Molybdenum-site copper in 2H-MoTe<sub>2</sub> in P6<sub>3</sub>/mmc was studied in r2SCAN+rVV10 with HSE06 band edges (remark: less sure for a partly filled d or f shell; this method missed its lab check), where its transition level above valence band (+1/0) equals 0.37 eV and its transition level below conduction band (+1/0) equals 0.82 eV.
Within r2SCAN with HSE06 band edges, beryllium-site gold in wurtzite BeO in P6<sub>3</sub>mc (remark: spin-orbit coupling matters here, and is left out; less sure for a partly filled d or f shell; an unsure finite-size correction; the host's gap may be too narrow; this method missed its lab check) is found to have a transition level above valence band (+2/+1) of 1.16 eV, a transition level below conduction band (+2/+1) of 8.40 eV, a transition level above valence band (-1/-3) of 7.94 eV and a transition level below conduction band (-1/-3) of 1.63 eV.
Within hybrid DFT (HSE06), arsenic-site rhenium in monoclinic As<sub>2</sub>Se<sub>3</sub> in P2<sub>1</sub>/c (on the 4e site with 3 Se neighbours at a mean 2.43 Å) (remark: a lower state may be missing; spin-orbit coupling matters here, and is left out; less sure for a partly filled d or f shell; a charge may not be stable) is found to have a transition level above valence band (+2/+1) of 0.24 eV and a transition level below conduction band (+2/+1) of 1.80 eV.
Oxygen-site phosphorus in ordered Hf<sub>0.5</sub>Zr<sub>0.5</sub>O<sub>2</sub> in P-1 (an ordered alloy, on the 2i site with 1 Hf + 2 Zr + 1 O neighbours at a mean 2.20 Å) was studied in hybrid DFT (HSE06) (remark: an unsure finite-size correction; the host's gap may be too narrow; not checked against measurements), where its transition level above valence band (+7/+5) equals 2.04 eV and its transition level below conduction band (+7/+5) equals 3.41 eV.
Within DFT (r2SCAN), oxygen-site fluorine in cubic Y<sub>2</sub>O<sub>3</sub> in Ia-3 (net spin 1 μB at charge 0 and 0 μB at charge -1, in a metastable form at charge -1) (remark: one charge would lose its carrier to a band; the host itself traps this carrier about as well; this method missed its lab check) is found to have a transition level above valence band (0/-1) of 4.77 eV and a transition level below conduction band (0/-1) of -0.10 eV.
The complex formed by zinc-site lithium and fluorine at an interstitial site in InGaZnO<sub>4</sub> in P2/m (with its cations ordered, net spin 4 μB at charge +2 and 3 μB at charge +1) was studied in HISS (remark: the same atoms are lower as another defect; this method missed its lab check), where its transition level above valence band (+2/+1) equals 0.53 eV and its transition level below conduction band (+2/+1) equals 3.52 eV.
Within DD-r2SCAN, the complex formed by a gallium-on-arsenic antisite and lithium at an interstitial site in ZB GaAs (in its lowest form at each charge) is found to have a transition level above valence band (0/-1) of 0.41 eV, a pressure coefficient of the transition level's height above the valence band (0/-1) of 0 meV/GPa and a pressure coefficient of the transition level's depth below the conduction band (0/-1) of 114 meV/GPa.
Y on Si's site in α-Si3N4 in P31c (on the 6c site with 4 N neighbours at a mean 1.74 Å) was studied in r2SCAN with HSE06 band edges (remark: an unsure finite-size correction; the carriers may be the host's own; a charge may not be stable; less sure for a partly filled d or f shell; the host's gap may be too narrow; this method missed its lab check), where its transition level above valence band (-1/-3) equals 5.82 eV and its transition level below conduction band (-1/-3) equals 0.31 eV.
The complex formed by a substitutional carbon atom and fluorine at an interstitial site in Si-I (net spin 1 μB at charge 0 and 0 μB at charge -1, in a metastable form at charge -1) was studied in HISS (remark: one charge is never the lowest (negative U); one charge would lose its carrier to a band; this method missed its lab check), where its transition level above valence band (0/-1) equals 1.55 eV and its transition level below conduction band (0/-1) equals -0.13 eV.
Within dielectric-dependent range-separated hybrid r2SCAN, substitutional CO on the Se site in a freestanding 2H-WSe<sub>2</sub> monolayer (remark: a charge is only barely stable; such values missed their lab check) is found to have a transition level above valence band (+1/0) of 0.12 eV, a transition level below conduction band (+1/0) of 2.45 eV and a transition level relative to the vacuum level (+1/0) of -5.64 eV.
Mn on In's site in In3AlAs4 in P-43m (an ordered alloy) was studied in hybrid DFT (HSE06) (remark: not converged with the cell's size; spin-orbit coupling matters here, and is left out; less sure for a partly filled d or f shell; this method missed its lab check), where its transition level above valence band (0/-1) equals 0.10 eV and its transition level below conduction band (0/-1) equals 0.94 eV.
Within r2SCAN with HSE06 band edges + a polaron self-interaction correction, aluminum-site lithium in ordered Ga<sub>0.75</sub>Al<sub>0.25</sub>P in P-43m (an ordered alloy) (remark: not converged with the cell's size; may be too deep) is found to have a transition level above valence band (-1/-2) of 0.73 eV and a transition level below conduction band (-1/-2) of 1.56 eV.
The complex formed by boron-site carbon and nitrogen-site oxygen in c-BN (in its lowest form at each charge) was studied in hybrid DFT (HSE06) (remark: not checked against measurements), where its transition level above valence band (+1/0) equals 4.17 eV, its pressure coefficient of the transition level's height above the valence band (+1/0) equals 2 meV/GPa and its pressure coefficient of the transition level's depth below the conduction band (+1/0) equals 1 meV/GPa.
Mg on Al's site next to interstitial H in α-Al2O3 in R-3c (net spin 1 μB at charge +1 and 0 μB at charge 0, in a metastable form at charge +1) was studied in HISS (remark: one charge is never the lowest (negative U); this method missed its lab check), where its transition level above valence band (+1/0) equals 0.76 eV and its transition level below conduction band (+1/0) equals 8.69 eV.
Within DD-RSH-CAM, Co on Hf's site in 1T-HfS2 in P-3m1 (remark: less sure for a partly filled d or f shell; a charge may not be stable; this method missed its lab check) is found to have a transition level above valence band (0/-1) of 0.28 eV, a transition level below conduction band (0/-1) of 1.78 eV, a transition level above valence band (-1/-2) of 0.47 eV and a transition level below conduction band (-1/-2) of 1.59 eV.
Within hybrid DFT (HSE06), calcium-site niobium in CaF<sub>2</sub> in Fm-3m (remark: less sure for a partly filled d or f shell; the host's gap may be too narrow) is found to have a transition level above valence band (0/-1) of 9.16 eV and a transition level below conduction band (0/-1) of 0.28 eV.
The complex formed by gallium-site cadmium and gallium-site magnesium in wurtzite GaN (in its lowest form at each charge) was studied in hybrid DFT (HSE06) (remark: not checked against measurements), where its transition level above valence band (0/-1) equals 0.42 eV, its pressure coefficient of the transition level's height above the valence band (0/-1) equals 0 meV/GPa and its pressure coefficient of the transition level's depth below the conduction band (0/-1) equals 39 meV/GPa.
Within hybrid DFT (HSE06), Sn-substitutional Pb in freestanding ML 1T-SnSe<sub>2</sub> (remark: the defect holds the carrier little better than the perfect sheet does; such values missed their lab check) is found to have a transition level above valence band (+2/+1) of -0.03 eV, a transition level below conduction band (+2/+1) of 1.56 eV, a transition level relative to the vacuum level (+2/+1) of -6.61 eV, a transition level above valence band (+1/0) of -0.01 eV, a transition level below conduction band (+1/0) of 1.54 eV and a transition level relative to the vacuum level (+1/0) of -6.59 eV.
Within hybrid DFT (HSE06), a phosphorus-on-gallium antisite in zinc blende GaP in F-43m (net spin 0 μB at charge 0 and 1 μB at charge -1) is found to have a transition level above valence band (0/-1) of 1.99 eV and a transition level below conduction band (0/-1) of 0.26 eV.
Within hybrid DFT (HSE06), the complex formed by silicon-site zirconium and an oxygen vacancy defect in α-quartz SiO<sub>2</sub> in P3<sub>2</sub>21 (net spin 0 μB at charge +2 and 1 μB at charge +1, in a metastable form at charge +2) (remark: one charge is never the lowest (negative U)) is found to have a transition level above valence band (+2/+1) of 3.28 eV and a transition level below conduction band (+2/+1) of 4.54 eV.
Within DD-RSH-CAM, Sb on Ba's site in rhombohedral BaTiO3 in R3m is found to have a transition level above valence band (+3/+1) of 1.65 eV and a transition level below conduction band (+3/+1) of 3.54 eV.
Within hybrid DFT (HSE06), oxygen-site carbon in normal spinel MgAl<sub>2</sub>O<sub>4</sub> (remark: an unsure finite-size correction; the host's gap may be too narrow) is found to have a transition level above valence band (+6/+4) of 1.30 eV and a transition level below conduction band (+6/+4) of 5.89 eV.
Within r2SCAN with HSE06 band edges, magnesium-site gold in rutile MgF<sub>2</sub> (remark: spin-orbit coupling matters here, and is left out; less sure for a partly filled d or f shell; the host's gap may be too narrow; this method missed its lab check) is found to have a transition level above valence band (+1/0) of 3.13 eV, a transition level below conduction band (+1/0) of 6.33 eV, a transition level above valence band (0/-1) of 5.44 eV and a transition level below conduction band (0/-1) of 4.03 eV.
Hafnium-site iron in zircon-type HfSiO<sub>4</sub> (in its lowest form at each charge) was studied in hybrid DFT (HSE06) (remark: the spin is unsure; not checked against measurements), where its transition level above valence band (0/-1) equals 0.64 eV, its pressure coefficient of the transition level's height above the valence band (0/-1) equals -3 meV/GPa and its pressure coefficient of the transition level's depth below the conduction band (0/-1) equals 28 meV/GPa.
Within DD-r2SCAN, tin-site iridium in rutile SnO<sub>2</sub> (in its lowest form at each charge) (remark: not checked against measurements) is found to have a transition level above valence band (+2/+1) of 0.56 eV, a pressure coefficient of the transition level's height above the valence band (+2/+1) of -1 meV/GPa and a pressure coefficient of the transition level's depth below the conduction band (+2/+1) of 55 meV/GPa.
Aluminum-site potassium in wurtzite AlN in P6<sub>3</sub>mc (net spin 0 μB at charge 0 and 1 μB at charge -1) was studied in DFT (r2SCAN) (remark: the spin is unsure; may be a broken-symmetry spin state; this method missed its lab check), where its transition level above valence band (0/-1) equals 1.16 eV and its transition level below conduction band (0/-1) equals 3.75 eV.
Within DD-RSH-CAM, cadmium-site calcium in hawleyite (CdS) (remark: a charge may not be stable) is found to have a transition level above valence band (+2/0) of 0.13 eV and a transition level below conduction band (+2/0) of 2.55 eV.
Cadmium-site lead in zinc blende CdTe in F-43m was studied in G₀W₀@r2SCAN + r2SCAN+rVV10 relaxation energies (remark: spin-orbit coupling matters here, and is left out; a charge may not be stable; not converged with the cell's size; not checked against measurements), where its transition level above valence band (+2/+1) equals 0.10 eV.
Within G₀W₀@r2SCAN + r2SCAN relaxation energies, dysprosium-site palladium in C-type Dy<sub>2</sub>O<sub>3</sub> (on the 8a site with 6 O neighbours at a mean 2.28 Å) (remark: less sure for a partly filled d or f shell; a charge may not be stable; the host's gap may be too narrow; not converged with the cell's size; not checked against measurements) is found to have a transition level above valence band (-2/-3) of 4.26 eV.
Within DD-RSH-CAM, Re on Al's site in zinc-blende AlP in F-43m (remark: spin-orbit coupling matters here, and is left out; less sure for a partly filled d or f shell) is found to have a transition level above valence band (+2/+1) of 0.45 eV, a transition level below conduction band (+2/+1) of 2.04 eV, a transition level above valence band (+1/0) of 1.03 eV and a transition level below conduction band (+1/0) of 1.46 eV.
Boron-site platinum in Al<sub>7</sub>BN<sub>8</sub> in Cm (an ordered alloy) was studied in DD-RSH-CAM (remark: spin-orbit coupling matters here, and is left out; less sure for a partly filled d or f shell), where its transition level above valence band (-1/-2) equals 3.53 eV, its transition level below conduction band (-1/-2) equals 2.36 eV, its transition level above valence band (-2/-3) equals 4.55 eV and its transition level below conduction band (-2/-3) equals 1.34 eV.
Within DFT (r2SCAN), indium-site palladium in zinc blende InP (in its lowest form at each charge) (remark: the same atoms are lower as another defect; the spin is unsure) is found to have a transition level above valence band (+1/0) of 0.06 eV, a pressure coefficient of the transition level's height above the valence band (+1/0) of 0 meV/GPa and a pressure coefficient of the transition level's depth below the conduction band (+1/0) of 86 meV/GPa.